DFT results

Compound & Space group & System & Method & Result \\
\hline
AlGaSr & P4/nmm, no. 129 & - & r²SCAN & compression modulus 42 GPa \\
AgPt$_{4}$Zn$_{8}$ & Pmm2, no. 25 & - & r²SCAN & per-atom electron population of the occupied Pt(5d) states 9.3; occupied Pt 5d band centre relative to E$_{F}$ -3.51 eV; per-atom electron population of the occupied Ag(4d) states 9.9; occupied Ag 4d band centre relative to E$_{F}$ -5.11 eV; per-atom electron population of the occupied Zn(3d) states 10; occupied Zn 3d band centre relative to E$_{F}$ -7.67 eV \\
NiSn$_{8}$Sr$_{2}$ & P4/mmm, no. 123 & - & r²SCAN & density of electronic states at ε$_{F}$ 0.39 per eV per atom \\
Al$_{4}$Ta & I4/m, no. 87 & - & r²SCAN & per-atom electron population of the occupied Ta(5d) states 4.5; occupied Ta 5d band centre relative to E$_{F}$ -2.13 eV; per-atom electron population of the occupied Al(3p) states 2.1; occupied Al 3p band centre relative to E$_{F}$ -4.02 eV \\
Ce$_{2}$Ni$_{12}$P$_{7}$ & P$\bar{6}$, no. 174 & - & r²SCAN & Bader partial charge averaged over Ce sites 1.51 e; Bader partial charge averaged over Ni sites 0.11 e; Bader partial charge averaged over P sites -0.63 e \\
Cl$_{6}$CsPuTl & Cc, no. 9 & - & r2SCAN+U & per-atom electron population of the occupied Pu(5f) states 4.8; band center ε_5f − E$_{VBM}$ of occupied Pu states -1.49 eV; per-atom electron population of the occupied Cl(3p) states 5.4; band center ε_3p − E$_{VBM}$ of occupied Cl states -1.42 eV \\
Cl$_{5}$CuNaSc & C2/c, no. 15 & - & r2SCAN shifted to the HSE06 gap & n(589 nm) at 18° from c 1.84; refractive index for 589 nm light polarised at an angle of 41° to the a-axis 1.94; refractive index n$_{b}$ at 589 nm 1.96 \\
Li3YbSb2 & P-3m1 & - & r²SCAN & per-atom electron population of the occupied Yb(5d) states 2.0; per-atom electron population of the occupied Yb(4f) states 13.6; occupied Yb 4f band centre relative to E$_{F}$ -0.86 eV; per-atom electron population of the occupied Sb(5s) states 1.5; occupied Sb 5s band centre relative to E$_{F}$ -8.61 eV; per-atom electron population of the occupied Sb(5p) states 4.2 \\
ordered SiTe$_{0.5}$Se$_{1.5}$ & Cm, no. 8 & - & r2SCAN+rVV10 shifted to the HSE06 gap & computed absorption onset relative to the band gap 0.68 eV; E$_{onset}$ (direct absorption, α = 10/μm) 3.46 eV; direct absorption coefficient at 589 nm 0.00 per μm; theoretical maximum power conversion efficiency of a 0.5 μm thick solar cell from direct absorption 6.9 % \\
SrAg2O2 & I41/amd & - & r²SCAN & shear modulus G 21.3 GPa; E 58.3 GPa; Poisson ratio (ν) 0.37; D$_{calc}$ 6.68 g/cm^3; B 65.4 GPa; universal elastic anisotropy index 1.6 \\
Ba3SnTa2O9 & P-3m1 & - & r2SCAN + spin-orbit coupling & spin-orbit-induced spin splitting in the valence band 0.00 meV; coefficient α of the SOC-induced valence-band spin splitting 0.00 eV Å; spin-orbit-induced spin splitting in the conduction band 0.00 meV; k-linear conduction-band spin-splitting coefficient 0.00 eV Å \\
calcium aluminum silicon nitride & P2$_{1}$, no. 4 & - & r2SCAN shifted to the HSE06 gap & E$_{onset}$ (direct absorption, α = 1/μm) 5.21 eV; computed absorption onset relative to the band gap 0.47 eV; E$_{onset}$ (direct absorption, α = 10/μm) 5.84 eV; direct absorption coefficient at 589 nm 0.00 per μm; theoretical maximum power conversion efficiency of a 0.5 μm thick solar cell from direct absorption 0.0 % \\
Ba$_{3}$Sb$_{3}$Y & C2/c, no. 15 & - & r2SCAN+rVV10 & elastic modulus c$_{11}$ 62.7 GPa; elastic modulus c$_{12}$ 16.9 GPa; elastic modulus c$_{13}$ 16.4 GPa; elastic modulus c$_{22}$ 63.8 GPa; elastic modulus c$_{23}$ 26.9 GPa; elastic modulus c$_{33}$ 75.4 GPa \\
K$_{2}$SSeTl & P2$_{1}$/m, no. 11 & - & r2SCAN+rVV10 & orbital-resolved DOS at E$_{F}$ for Tl 6s (eV⁻¹ per Tl atom) 0.13; orbital-resolved DOS at E$_{F}$ for Tl 6p (eV⁻¹ per Tl atom) 0.052; orbital-resolved DOS at E$_{F}$ for Se 4p (eV⁻¹ per Se atom) 0.20; orbital-resolved DOS at E$_{F}$ for S 3p (eV⁻¹ per S atom) 0.076 \\
AgBr$_{5}$Na$_{4}$ & R$\bar{3}$m, no. 166 & - & r2SCAN+rVV10 & average electron effective mass 0.40 mₑ \\
AgNbO$_{6}$W & P$\bar{3}$1c, no. 163 & - & r²SCAN & elastic modulus c$_{11}$ 221 GPa; elastic modulus c$_{12}$ 149 GPa; elastic modulus c$_{13}$ 35.9 GPa; elastic modulus c$_{33}$ 65.5 GPa; elastic modulus c$_{44}$ 13.9 GPa; elastic modulus c$_{15}$ 1.5 GPa \\
SrTaO3 & Imma & - & r²SCAN & imaginary dielectric function ε$_{2}$ (interband only) at 0.5 eV 0.68; imaginary dielectric function ε$_{2}$ (interband only) at 0.75 eV 0.21; imaginary dielectric function ε$_{2}$ (interband only) at 1 eV 0.12; imaginary dielectric function ε$_{2}$ (interband only) at 1.25 eV 0.10; imaginary dielectric function ε$_{2}$ (interband only) at 1.5 eV 0.09; imaginary dielectric function ε$_{2}$ (interband only) at 2 eV 0.17 \\
Al$_{3}$Au$_{5}$Ca$_{2}$ & Cmc2$_{1}$, no. 36 & - & r²SCAN & per-atom electron population of the occupied Au(5d) states 9.7; occupied Au 5d band centre relative to E$_{F}$ -5.10 eV; per-atom electron population of the occupied Al(3p) states 2.5; occupied Al 3p band centre relative to E$_{F}$ -3.34 eV \\
GaNOZn & Pmc2$_{1}$, no. 26 & - & r²SCAN & volume per atom 11.7 Å³ per atom \\
In2Sn7 & P-31m & 119Sn Mössbauer spectrum & r²SCAN & mean IS (vs. CaSnO$_{3}$ or SnO$_{2}$) 2.95 mm/s \\
C16H11NO3 & P-1 & - & r2SCAN+rVV10 & volume per atom 9.4 Å³ per atom \\
Sr2GeSe2S2 & P21/m & - & r2SCAN+rVV10 shifted to the HSE06 gap & refractive index n$_{b}$ at 589 nm 2.37; n(589 nm) for E ⊥ bc 2.40; refractive index at 589 nm for light polarized along c 2.51 \\
F$_{6}$Fr$_{2}$La & P$\bar{6}$2m, no. 189 & - & r²SCAN & density of states at the Fermi energy including spin-orbit interaction 1.03 per eV per atom \\
Sc6Ga2CO & P4/mmm & - & r²SCAN & unscreened free-carrier plasma energy ħω_p 2.76 eV; minimum Drude plasma frequency over polarization directions 2.70 eV; ħω of the lowest plasmon 13.88 eV; solar absorptance of an opaque sample 52 %; luminous transmittance of a 10 nm thick film 21 %; spectral extent of optical hyperbolicity 0.00 eV \\